crystal, symmetry, functional, heat of formation [eV/atom]
MoSnAu2S6, #11, r²SCAN+rVV10, -0.2
Nb2MnNiCa2Sr2O12, #9, r2SCAN meta-GGA, -2.9
V3SrSi2, #10, r2SCAN meta-GGA, -0.5
Ni3GeO5, #14, r²SCAN+U, -1.5
Cu2GeSiO6, Pmma, r²SCAN+U, -1.8
V2Ti6LaSr7N16, #99, r2SCAN meta-GGA, -1.5
SnCd5Ag2O8, #139, r2SCAN meta-GGA, -1.0
SnHgS, #11, r²SCAN+rVV10, -0.3